Q: What does r²SCAN give for the (110) surface plane of KO (dipotassium peroxide) (Cmce) (4.8 Å slab)?
A: The electron affinity is 0.5 eV.

Q: What does TASK give for the (11-20) surface plane of NaLiBe2As2 (sodium lithium beryllium arsenide) (P-3m1) (3.8 Å slab)?
A: The electron affinity is 1.1 eV.